Computed values

compound, system, functional, remark, result
Ir(111) with 3.9 O per nm² on its terrace, "etch step *IrO2 + *O → IrO3(g) (the Ir is an adatom, and takes O from the terrace), 1.02 nm² cell", RPBE//r²SCAN+rVV10, not checked against measurements; the open-shell product is less sure, ΔEr for forming the separated products 1.92 eV; desorption energy of the volatile product 1.12 eV
reaction Ru(dmbd)(CO)3* → Ru(CH3C(CH2)C(CH2)CH2)(CO)3* + H* on Ru(10-15), "dmbd: 2,3-dimethylbutadiene", r²SCAN+rVV10//rev-vdW-DF2, this method puts whole depositions too far uphill, "reaction energy relative to isolated adsorbed species, without coadsorbate interactions -1.10 eV"
elementary step NH3* + F* → NH2* + HF* on Co/Si-terminated CoSi(100), -, rev-vdW-DF2, not checked against measurements, "reaction energy relative to isolated adsorbed species, without coadsorbate interactions 1.15 eV"
reaction Al(Me-amd)* → Al* + Me-amd* on Rh(111), "Me-amd: N,N'-dimethylacetamidinate", r²SCAN+rVV10//rev-vdW-DF2, this method puts whole depositions too far uphill; the slab's lower magnetic state isn't used, "reaction energy relative to isolated adsorbed species, without coadsorbate interactions 0.47 eV"
amorphous SiO2 with 4.1 OH per 100 Å² of surface, "reaction O-[C3H9Si]* + SiH2(NEt2)2 → O-SiH2(NEt2)* + [C3H9Si]NEt2 (SiH2(NEt2)2 = bis(diethylamino)silane) at a full inhibitor layer of (dimethylamino)trimethylsilane (bound by SiMe3(NMe2) + H* → SiC3H9* + C2H7N; 2.8 per nm²), less one molecule per cell,, in-plane cell area 1.45 nm²", r²SCAN+rVV10, not checked against measurements; one patch of a glass that a learned potential made; the slab has a lower form, energy change of reaction from isolated reactants to adsorbed products 0.16 eV; overall energy change of reaction from isolated reactants to isolated products 0.10 eV
"Si(100)-(2×1), with one Cl on each dimer atom", "reaction AsH3 → AsH2* + H* (opening one of the surface's Si-Si bonds), 1.18 nm² cell", rev-vdW-DF2//r²SCAN+rVV10, not checked against measurements, energy change of reaction from isolated reactants to adsorbed products 0.32 eV
ligand dissociation step Al(N(CH3)2)(CH3)2_ads → Al(CH3)2_ads + N(CH3)2_ads on the Al-terminated Al3Ta(110) slab, -, RPBE//rev-vdW-DF2, this method puts whole depositions too far uphill, "reaction energy relative to isolated adsorbed species, without coadsorbate interactions 0.19 eV"
the reaction Mo((CH3)3CN)2(N(CH3)2)N* + H* → Mo((CH3)3CN)2N* + HN(CH3)2* on Mo/N-terminated β-Mo2N(001), -, r²SCAN+rVV10//rev-vdW-DF2, this method puts whole depositions too far uphill; the program warned about an electronic state, "reaction energy relative to isolated adsorbed species, without coadsorbate interactions 0.51 eV"
*CCHCHC → *CCHCC + *H over Mo(110), -, rev-vdW-DF2, not checked against measurements, "reaction energy relative to isolated adsorbed species, without coadsorbate interactions -0.01 eV"
the reaction SiBrCl* → SiBr* + Cl* on Si/Ti-terminated C54-TiSi2(131) (axes a < b < c), -, rev-vdW-DF2, not checked against measurements, "reaction energy relative to isolated adsorbed species, without coadsorbate interactions 0.21 eV"
the reaction CHCCHCHCCHO* → CHCCHCHC* + HCO* on W(110), -, r²SCAN+rVV10//rev-vdW-DF2, not checked against measurements, "reaction energy relative to isolated adsorbed species, without coadsorbate interactions -0.55 eV"
dissociation of adsorbed Ti(NH3)F4 into adsorbed Ti(NH3)F3 and F on the N/Ti-terminated TiN(100) surface, -, r²SCAN+rVV10//rev-vdW-DF2, this method puts whole depositions too far uphill, "reaction energy relative to isolated adsorbed species, without coadsorbate interactions 1.19 eV"
splitting of chemisorbed Al(CH3)BrCl into adsorbed Al(CH3)Cl and a bromine adatom on Al-terminated Al3Ti(110), -, r²SCAN+rVV10//rev-vdW-DF2, this method puts whole depositions too far uphill, "reaction energy relative to isolated adsorbed species, without coadsorbate interactions 0.15 eV"
amorphous HfO2 with 6.7 OH per 100 Å² of surface, "reaction O-H* + MoO2Cl2 → O-MoO2Cl* + HCl at a full inhibitor layer of 3-hexyne (bound by hexyne + H* → C6H11*; 2.5 per nm²), in-plane cell area 1.19 nm²", optB88-vdW//r²SCAN+rVV10, not checked against measurements; one patch of a glass that a learned potential made, overall energy change of reaction from isolated reactants to isolated products 0.25 eV
amorphous TiO2 with 4.1 OH per 100 Å² of surface, "reaction HfCp(NMe2)3 → Hf(C5H5)(NMe2)2* + NMe2* (HfCp(NMe2)3 = (cyclopentadienyl)tris(dimethylamido)hafnium), in-plane cell area 1.46 nm²", r²SCAN+rVV10, not checked against measurements; one patch of a glass that a learned potential made, energy change of reaction from isolated reactants to adsorbed products -1.96 eV
bare Cu(111) surface, "reaction HfCp(NMe2)3 → Hf(C5H5)(NMe2)2* + NMe2* (HfCp(NMe2)3 = (cyclopentadienyl)tris(dimethylamido)hafnium) at a full inhibitor layer of methanethiol (bound by MeSH → CH3S* + ½ H2; 6.1 per nm²), less one molecule per cell,, in-plane cell area 1.48 nm²", rev-vdW-DF2//r²SCAN+rVV10, "not checked against measurements; the inhibitors move aside, over an unknown barrier", energy change of reaction from isolated reactants to adsorbed products 0.43 eV
amorphous Al2O3 with 7.2 OH per 100 Å² of surface, "reaction O-H* + SiH3Me → O-SiH2Me* + H2 (SiH3Me = methylsilane), in-plane cell area 1.11 nm²", ωB97M-V//r²SCAN+rVV10, not checked against measurements; one patch of a glass that a learned potential made; the slab has a lower form, "ΔEr for non-interacting reactants going to non-interacting products, with the surface annealed -0.81 eV"